DFT results

According to PET-OMat-S (machine-learned potential), magnesium tin nitride (MgSnN$_{2}$) (P3m1) has a bulk modulus of 111 GPa.
At the PBEsol level, cadmium zinc sulfide (CdZnS$_{2}$) (Pm) (+1.5% biaxial strain in the (001) plane, other dimensions held) shows an electron effective mass of 0.13 m_e.
At the PBE level, rock-salt VC (Fm-3m) shows a bulk modulus of 305 GPa.
According to HSE06+D3(BJ), Mg$_{2}$SiO$_{4}$ (P-3m1) (+1.5% biaxial strain in the (10-10) plane) has a calculated band gap of 6.41 eV. When unstrained Mg2SiO4 (forsterite, Pnma) is measured, the band gap is 8.7 eV (300 K, normal-incidence specular reflectance).